Crystal; Symmetry; Case; Functional; Remark; Result; observed
Ag2BiLi4Sb; P4/mmm; 1 + 1 superlattice; PBEsol; doubtful: the cells may differ in a second way, such as a distortion that only some of them made, so their differences needn't come from the stated change; "ρ 6.717 g cm⁻³; ⟨d_NN⟩ 2.858 Å; lattice constant a 4.339 Å; lattice parameter c 7.539 Å; mean interatomic distance between antimony and its 8 nearest neighbouring atoms 2.842 Å; mean interatomic distance between bismuth and its 8 nearest neighbouring atoms 2.907 Å"; -
AsNbPTa; Pmm2; 4 + 4 superlattice; PBEsol; -; "ρ 9.670 g cm⁻³; ⟨d_NN⟩ 2.539 Å; lattice constant a 3.352 Å; unit-cell edge length b 3.395 Å; lattice parameter c 22.92 Å; mean interatomic distance between niobium and its 6 nearest neighbouring atoms 2.563 Å"; -
Cu3Ir; R-3m; -; PBE; -; "ρ 12.38 g cm⁻³; ⟨d_NN⟩ 2.576 Å; lattice constant a 2.649 Å; lattice parameter c 25.36 Å; mean interatomic distance between copper and its 12 nearest neighbouring atoms 2.619 Å"; -
NbO8Sc2Ta; Pmmm; 1 + 1 superlattice; PBE; -; "ρ 5.595 g cm⁻³; ⟨d_NN⟩ 2.011 Å; lattice constant a 3.136 Å; unit-cell edge length b 6.714 Å; lattice parameter c 6.931 Å; mean interatomic distance between tantalum and its 6 nearest neighbouring atoms 2.012 Å"; -
Al2CsF8K; P-4m2; 2 + 2 superlattice; r2SCAN; -; "ρ 3.038 g cm⁻³; ⟨d_NN⟩ 1.887 Å; lattice constant a 7.318 Å; lattice parameter c 7.716 Å; mean interatomic distance between potassium and its 8 nearest neighbouring atoms 2.852 Å; mean interatomic distance between cesium and its 8 nearest neighbouring atoms 3.037 Å"; -
disilver selenide; Fm-3m; -; r2SCAN; -; "ρ 7.494 g cm⁻³; ⟨d_NN⟩ 2.768 Å; lattice constant a 6.392 Å; mean interatomic distance between silver and its 4 nearest neighbouring atoms 2.768 Å"; Ag2Se (α, orthorhombic, P212121): density = 8.24 g/cm³ (X-ray)
AsCaCdH; P4/mmm; 1 + 1 superlattice; PBEsol; -; "ρ 4.864 g cm⁻³; ⟨d_NN⟩ 2.436 Å; lattice constant a 4.549 Å; lattice parameter c 7.536 Å; mean interatomic distance between calcium and its 2 nearest neighbouring atoms 2.275 Å; mean interatomic distance between cadmium and its 2 nearest neighbouring atoms 2.275 Å"; -
Ba2ZnMoO6; Fm-3m; -; LDA; -; "ρ 6.912 g cm⁻³; ⟨d_NN⟩ 2.112 Å; lattice constant a 7.996 Å; mean interatomic distance between barium and its 12 nearest neighbouring atoms 2.828 Å"; a = 8.103 Å